Calculated properties

the reaction AlH(CH3O)* → AlH* + CH3O* on Al-terminated Al3Ta(110) was studied in harmonic transition-state theory on RPBE//rev-vdW-DF2 (remark: the saddle has no imaginary mode on a rigid slab), where its lg(k_fwd/s⁻¹) at 200 °C equals 6.4, its lg(k_fwd/s⁻¹) at 300 °C equals 7.5, its lg(k_fwd/s⁻¹) at 400 °C equals 8.2 and its lg(k_rev/s⁻¹) at 300 °C, site-normalised, unit coverages equals 12.8.
Within harmonic transition-state theory on rev-vdW-DF2, the reaction Ti(NH3)CpCl3* → Ti(NH3)CpCl2* + Cl* on N/Ti-terminated TiN(100) (remark: this method missed its lab check on barriers) is found to have a lg(k_fwd/s⁻¹) at 200 °C of 7.4, a lg(k_fwd/s⁻¹) at 300 °C of 8.4, a lg(k_fwd/s⁻¹) at 400 °C of 9.1 and a lg(k_rev/s⁻¹) at 300 °C, site-normalised, unit coverages of 8.4.
Within harmonic transition-state theory on RPBE//rev-vdW-DF2, the reaction MoHCp2* → MoCp2* + H* on Mo(321) is found to have a lg(k_fwd/s⁻¹) at 200 °C of 12.6, a lg(k_fwd/s⁻¹) at 300 °C of 12.6, a lg(k_fwd/s⁻¹) at 400 °C of 12.7 and a lg(k_rev/s⁻¹) at 300 °C, site-normalised, unit coverages of 10.2.
the reaction Ru(Me-amd)2(CO)2* + O* → Ru(CH3NC(CH2)NCH3)(Me-amd)(CO)2* + OH* on Ru(10-11) (Me-amd: N,N'-dimethylacetamidinate) was studied in harmonic transition-state theory on r²SCAN+rVV10//rev-vdW-DF2 (remark: the same calculation in rev-vdW-DF2 missed its lab check on barriers; the barrier may be too low, as DFT didn't follow the whole path), where its log10(kf/s⁻¹) at 200 °C, per site at unit coverages equals 1.0, its log10(kf/s⁻¹) at 300 °C, per site at unit coverages equals 3.0, its log10(kf/s⁻¹) at 400 °C, per site at unit coverages equals 4.5 and its lg(k_rev/s⁻¹) at 300 °C, site-normalised, unit coverages equals 2.5.
the reaction Rh(CH3NC(CH2)NCH3)* → Rh* + CH3NC(CH2)NCH3* on Si-terminated MnP-type RhSi(011) (axes b < a < c) was studied in harmonic transition-state theory on rev-vdW-DF2 (remark: this method missed its lab check on barriers; no saddle was found on the path), where its lg(k_fwd/s⁻¹) at 200 °C equals 2.1, its lg(k_fwd/s⁻¹) at 300 °C equals 4.3, its lg(k_fwd/s⁻¹) at 400 °C equals 5.9 and its lg(k_rev/s⁻¹) at 300 °C, site-normalised, unit coverages equals 9.9.
Within harmonic transition-state theory on rev-vdW-DF2, the surface reaction Al(CH3)Cl_ads → AlCl_ads + CH3_ads at the Al/Co-terminated (110) surface of CoAl (remark: this method missed its lab check on barriers) is found to have a lg(k_fwd/s⁻¹) at 200 °C of 8.3, a lg(k_fwd/s⁻¹) at 300 °C of 8.8, a lg(k_fwd/s⁻¹) at 400 °C of 9.2 and a lg(k_rev/s⁻¹) at 300 °C, site-normalised, unit coverages of 7.2.
Within harmonic transition-state theory on rev-vdW-DF2, MoO2(NH2)* dissociation to MoO2(NH)* and H* on the Mo/N termination of β-Mo2N(001) (remark: this method missed its lab check on barriers) is found to have a lg(k_fwd/s⁻¹) at 200 °C of 1.4, a lg(k_fwd/s⁻¹) at 300 °C of 3.6, a lg(k_fwd/s⁻¹) at 400 °C of 5.1 and a lg(k_rev/s⁻¹) at 300 °C, site-normalised, unit coverages of 2.7.
Within harmonic transition-state theory on RPBE//rev-vdW-DF2, BHN(C(CH3)(NCH3))(CH3)* → Me-amd* + BH* on the Rh(111) surface (Me-amd: N,N'-dimethylacetamidinate) (remark: only an estimate, as no saddle converged) is found to have a lg(k_fwd/s⁻¹) at 200 °C of 8.6, a lg(k_fwd/s⁻¹) at 300 °C of 9.6, a lg(k_fwd/s⁻¹) at 400 °C of 10.3 and a lg(k_rev/s⁻¹) at 300 °C, site-normalised, unit coverages of 7.6.
the H-transfer step from adsorbed CH2CH2CH2C to the Ir(111) surface, CH2CH2CH2C* → CHCH2CH2C* + H* was studied in harmonic transition-state theory on r²SCAN+rVV10//rev-vdW-DF2 (remark: the same calculation in rev-vdW-DF2 missed its lab check on barriers), where its lg(k_fwd/s⁻¹) at 200 °C equals 9.7, its lg(k_fwd/s⁻¹) at 300 °C equals 10.2, its lg(k_fwd/s⁻¹) at 400 °C equals 10.6 and its lg(k_rev/s⁻¹) at 300 °C, site-normalised, unit coverages equals 8.8.
Within harmonic transition-state theory on RPBE//rev-vdW-DF2, the reaction C6H6* → cyclo[CCHCHCHCHCH]* + H* on Al-terminated γ-TiAl(110) (remark: the reactant is unbound in this method, so this means little) is found to have a lg(k_fwd/s⁻¹) at 200 °C of -0.7, a lg(k_fwd/s⁻¹) at 300 °C of 1.6 and a lg(k_fwd/s⁻¹) at 400 °C of 3.2.
Within harmonic transition-state theory on rev-vdW-DF2, Al/Rh-terminated RhAl(110): AlH3(N(CH3)3)* -> AlH3* + N(CH3)3* (remark: this method missed its lab check on barriers; it probably has a faster way to split) is found to have a lg(k_fwd/s⁻¹) at 200 °C of 5.1, a lg(k_fwd/s⁻¹) at 300 °C of 6.7, a lg(k_fwd/s⁻¹) at 400 °C of 7.8, a lg(k_rev/s⁻¹) at 300 °C, site-normalised, unit coverages of 8.3 and a log10 of the reaction probability per gas-surface collision at 300 °C of 0.0.
Within harmonic transition-state theory on RPBE//rev-vdW-DF2, the surface dissociation step SiH2Cl* + * → SiHCl* + H* on Ni/Si-terminated NiSi(111) is found to have a lg(k_fwd/s⁻¹) at 200 °C of 7.7, a lg(k_fwd/s⁻¹) at 300 °C of 8.6, a lg(k_fwd/s⁻¹) at 400 °C of 9.2 and a lg(k_rev/s⁻¹) at 300 °C, site-normalised, unit coverages of 4.3.
Within harmonic transition-state theory on RPBE//rev-vdW-DF2, the surface reaction SiCl2CH2CHCH2_ads → CH2CHCH2_ads + SiCl2_ads at the Co/Si-terminated (100) surface of CoSi is found to have a lg(k_fwd/s⁻¹) at 200 °C of 3.1, a lg(k_fwd/s⁻¹) at 300 °C of 4.8, a lg(k_fwd/s⁻¹) at 400 °C of 5.9 and a lg(k_rev/s⁻¹) at 300 °C, site-normalised, unit coverages of 8.6.
Within harmonic transition-state theory on RPBE//rev-vdW-DF2, the reaction Al(N(CH3)2)2* → Al(N(CH3)2)* + N(CH3)2* on Al-terminated Al3Ti(110) is found to have a lg(k_fwd/s⁻¹) at 200 °C of 2.2, a lg(k_fwd/s⁻¹) at 300 °C of 4.2, a lg(k_fwd/s⁻¹) at 400 °C of 5.7 and a lg(k_rev/s⁻¹) at 300 °C, site-normalised, unit coverages of 9.5.
the reaction CoH(PF3)* → CoH* + PF3* on Si-terminated CoSi2(111) was studied in harmonic transition-state theory on RPBE//rev-vdW-DF2 (remark: the barrier may be too low, as DFT didn't follow the whole path), where its lg(k_fwd/s⁻¹) at 200 °C equals -0.3, its lg(k_fwd/s⁻¹) at 300 °C equals 2.2, its lg(k_fwd/s⁻¹) at 400 °C equals 4.0 and its lg(k_rev/s⁻¹) at 300 °C, site-normalised, unit coverages equals 7.9.
Within harmonic transition-state theory on r²SCAN+rVV10//rev-vdW-DF2, the reaction Ni(EtCp)* → Ni(cyclo[C(CHCH3)CHCHCHCH])* + H* on Ni(111) (remark: the same calculation in rev-vdW-DF2 missed its lab check on barriers) is found to have a lg(k_fwd/s⁻¹) at 200 °C of 5.2, a lg(k_fwd/s⁻¹) at 300 °C of 6.5, a lg(k_fwd/s⁻¹) at 400 °C of 7.4 and a lg(k_rev/s⁻¹) at 300 °C, site-normalised, unit coverages of 5.9.
the elementary step CCHCHO* + O* → CCHCO* + OH* on Cu(111) was studied in harmonic transition-state theory on optB88-vdW//rev-vdW-DF2 (remark: the same calculation in rev-vdW-DF2 missed its lab check on barriers), where its log10(kf/s⁻¹) at 200 °C, per site at unit coverages equals 2.8, its log10(kf/s⁻¹) at 300 °C, per site at unit coverages equals 4.8, its log10(kf/s⁻¹) at 400 °C, per site at unit coverages equals 6.3 and its lg(k_rev/s⁻¹) at 300 °C, site-normalised, unit coverages equals 5.7.
Within harmonic transition-state theory on r²SCAN+rVV10//rev-vdW-DF2, the decomposition SiH2Cl2* → SiHCl2* + H* over Si-terminated IrSi(011), indexed with b < a < c (remark: the same calculation in rev-vdW-DF2 missed its lab check on barriers) is found to have a lg(k_fwd/s⁻¹) at 200 °C of 12.3, a lg(k_fwd/s⁻¹) at 300 °C of 12.2, a lg(k_fwd/s⁻¹) at 400 °C of 12.2, a lg(k_rev/s⁻¹) at 300 °C, site-normalised, unit coverages of -4.5 and a log10 of the reaction probability per gas-surface collision at 300 °C of -0.1.
Within harmonic transition-state theory on rev-vdW-DF2, the reaction AlCpI2* → AlI2* + (Cp)* on Al/Sc-terminated Al3Sc(111) (remark: this method missed its lab check on barriers) is found to have a lg(k_fwd/s⁻¹) at 200 °C of 10.0, a lg(k_fwd/s⁻¹) at 300 °C of 10.5, a lg(k_fwd/s⁻¹) at 400 °C of 10.8, a lg(k_rev/s⁻¹) at 300 °C, site-normalised, unit coverages of 6.7 and a log10 of the reaction probability per gas-surface collision at 300 °C of 0.0.
Within harmonic transition-state theory on RPBE//rev-vdW-DF2, the elementary step C2H4* + O* → CH2CH* + OH* on W(110) is found to have a log10(kf/s⁻¹) at 200 °C, per site at unit coverages of -1.4, a log10(kf/s⁻¹) at 300 °C, per site at unit coverages of 1.1, a log10(kf/s⁻¹) at 400 °C, per site at unit coverages of 3.0 and a lg(k_rev/s⁻¹) at 300 °C, site-normalised, unit coverages of 6.8.
the surface reaction SiH2F2_ads → SiH2F_ads + F_ads on tetragonal MoSi2(110) terminated by both Mo and Si atoms was studied in harmonic transition-state theory on RPBE//rev-vdW-DF2 (remark: it probably has a faster way to split), where its lg(k_fwd/s⁻¹) at 200 °C equals 4.1, its lg(k_fwd/s⁻¹) at 300 °C equals 5.7, its lg(k_fwd/s⁻¹) at 400 °C equals 6.8, its lg(k_rev/s⁻¹) at 300 °C, site-normalised, unit coverages equals 8.9 and its log10 of the reaction probability per gas-surface collision at 300 °C equals -5.9.
Within harmonic transition-state theory on optB88-vdW//rev-vdW-DF2, the reaction TiBr4* + Si* → TiBr3* + SiBr* on Si-terminated C54-TiSi2(111) (remark: the same calculation in rev-vdW-DF2 missed its lab check on barriers; the surface itself rearranges; the barrier may be too low, as DFT didn't follow the whole path) is found to have a log10(kf/s⁻¹) at 200 °C, per site at unit coverages of 8.2, a log10(kf/s⁻¹) at 300 °C, per site at unit coverages of 8.9 and a log10(kf/s⁻¹) at 400 °C, per site at unit coverages of 9.5.
Within harmonic transition-state theory on optB88-vdW//rev-vdW-DF2, the reaction ring-C6* → chain-C6* on Al-terminated RuAl(100) (chain-C6: a chain of bare carbon atoms, ring-C6: a ring of bare carbon atoms) (remark: the same calculation in rev-vdW-DF2 missed its lab check on barriers) is found to have a lg(k_fwd/s⁻¹) at 200 °C of 11.1, a lg(k_fwd/s⁻¹) at 300 °C of 11.5, a lg(k_fwd/s⁻¹) at 400 °C of 11.7 and a log10 of the reverse rate constant in s⁻¹ at 300 °C of -6.2.
Within harmonic transition-state theory on optB88-vdW//rev-vdW-DF2, I loss from SiI2N(C(CH3)(NCH(CH3)2))(CH(CH3)2)* to give SiIN(C(CH3)(NCH(CH3)2))(CH(CH3)2)* and I* on Ni-terminated δ-Ni2Si(100) (cell with b < a < c) (remark: the same calculation in rev-vdW-DF2 missed its lab check on barriers) is found to have a lg(k_fwd/s⁻¹) at 200 °C of 10.2, a lg(k_fwd/s⁻¹) at 300 °C of 10.5, a lg(k_fwd/s⁻¹) at 400 °C of 10.8 and a lg(k_rev/s⁻¹) at 300 °C, site-normalised, unit coverages of 1.1.
Within harmonic transition-state theory on rev-vdW-DF2, splitting of chemisorbed CH3C(CH2)(CH3)N into adsorbed CH3C(CH2)CH3 and a nitrogen adatom on Si-terminated Mo5Si3(110) (remark: this method missed its lab check on barriers) is found to have a lg(k_fwd/s⁻¹) at 200 °C of 3.7, a lg(k_fwd/s⁻¹) at 300 °C of 5.5, a lg(k_fwd/s⁻¹) at 400 °C of 6.8 and a lg(k_rev/s⁻¹) at 300 °C, site-normalised, unit coverages of 2.6.
Within harmonic transition-state theory on optB88-vdW//rev-vdW-DF2, the decomposition of adsorbed cyclo[C(CH2CH3)(SiH2)CHCHCHCH] to surface-bound ethylcyclopentadienyl and SiH2 on the ruthenium/silicon-terminated (110) face of CsCl-structured RuSi (remark: the same calculation in rev-vdW-DF2 missed its lab check on barriers) is found to have a lg(k_fwd/s⁻¹) at 200 °C of 5.1, a lg(k_fwd/s⁻¹) at 300 °C of 6.8, a lg(k_fwd/s⁻¹) at 400 °C of 8.0 and a lg(k_rev/s⁻¹) at 300 °C, site-normalised, unit coverages of 8.0.
Within harmonic transition-state theory on r²SCAN+rVV10//rev-vdW-DF2, splitting of chemisorbed CNH into adsorbed CN and a hydrogen adatom on Si-terminated NbSi2(10-12) (remark: the same calculation in rev-vdW-DF2 missed its lab check on barriers; the surface itself rearranges) is found to have a lg(k_fwd/s⁻¹) at 200 °C of 0.0, a lg(k_fwd/s⁻¹) at 300 °C of 2.5, a lg(k_fwd/s⁻¹) at 400 °C of 4.2 and a lg(k_rev/s⁻¹) at 300 °C, site-normalised, unit coverages of 3.1.
splitting of chemisorbed AlH2 into adsorbed AlH and a hydrogen adatom on Al-terminated θ-CuAl2(001) was studied in harmonic transition-state theory on rev-vdW-DF2 (remark: this method missed its lab check on barriers; the saddle is mainly another motion than the bond's breaking), where its lg(k_fwd/s⁻¹) at 200 °C equals 8.8, its lg(k_fwd/s⁻¹) at 300 °C equals 9.6, its lg(k_fwd/s⁻¹) at 400 °C equals 10.1 and its lg(k_rev/s⁻¹) at 300 °C, site-normalised, unit coverages equals 10.6.
the surface dissociation step CH3CH(CH3)NC(CH3)N* + * → CH3C(CH3)NC(CH3)N* + H* on Al/Ni-terminated NiAl(110) was studied in harmonic transition-state theory on rev-vdW-DF2 (remark: this method missed its lab check on barriers), where its lg(k_fwd/s⁻¹) at 200 °C equals 3.4, its lg(k_fwd/s⁻¹) at 300 °C equals 5.0, its lg(k_fwd/s⁻¹) at 400 °C equals 6.1 and its lg(k_rev/s⁻¹) at 300 °C, site-normalised, unit coverages equals 9.5.
the reaction Ta((CH3)3CN)(N(CH3)2)3* → Ta((CH3)3CN)(N(CH3)2)2* + N(CH3)2* on N-terminated ε-TaN(10-11) was studied in harmonic transition-state theory on RPBE//rev-vdW-DF2, where its lg(k_fwd/s⁻¹) at 200 °C equals 13.0, its lg(k_fwd/s⁻¹) at 300 °C equals 13.1, its lg(k_fwd/s⁻¹) at 400 °C equals 13.1, its lg(k_rev/s⁻¹) at 300 °C, site-normalised, unit coverages equals -5.3 and its log10 of the reaction probability per gas-surface collision at 300 °C equals -1.5.